DFT results

Within r²SCAN+rVV10, CaC4O4 (calcium squarate) (I4_1/amd) is found to have a mass per unit volume of 2.10 g/cc, an E_hull (compound itself excluded from the hull) of 369 meV/atom and a cohesive energy of 6.18 eV per atom. InGa2N3 (Cmc2_1) was studied in r²SCAN+rVV10, where its mass per unit volume equals 6.55 g/cc, its E_hull (compound itself excluded from the hull) equals 10 meV/atom and its cohesive energy equals 4.37 eV per atom. Within DFT (r2SCAN), NaNi4Cd8 (I4/mmm) is found to have a mass per unit volume of 8.32 g/cc, an E_hull (compound itself excluded from the hull) of 35 meV/atom, a cohesive energy of 2.20 eV per atom and a N(E_F) of 0.41 per eV per atom. Experiment gives MoN (phase not stated) a density of 9180 kg/m³. Within DFT (r2SCAN), δ-molybdenum mononitride (P6_3mc) is found to have a mass per unit volume of 9.09 g/cc, a cohesive energy of 5.72 eV per atom and a N(E_F) of 0.34 per eV per atom. Within DFT (r2SCAN), Y4CoSe3 (P2/c) is found to have a mass per unit volume of 5.59 g/cc, an E_hull (compound itself excluded from the hull) of 30 meV/atom and a cohesive energy of 5.15 eV per atom. Within DFT (r2SCAN), Co2Sn3S3 (R-3) is found to have a mass per unit volume of 6.29 g/cc, an E_hull (compound itself excluded from the hull) of -15 meV/atom and a cohesive energy of 3.91 eV per atom. Fe3Ge (Fm-3m) was studied in DFT (r2SCAN), where its mass per unit volume equals 8.38 g/cc, its E_hull (compound itself excluded from the hull) equals 65 meV/atom, its cohesive energy equals 4.48 eV per atom and its N(E_F) equals 0.71 per eV per atom. Within DFT (r2SCAN), TiMnFe4 (P3m1) is found to have a mass per unit volume of 7.05 g/cc, an E_hull (compound itself excluded from the hull) of 101 meV/atom, a cohesive energy of 4.45 eV per atom and a N(E_F) of 0.84 per eV per atom.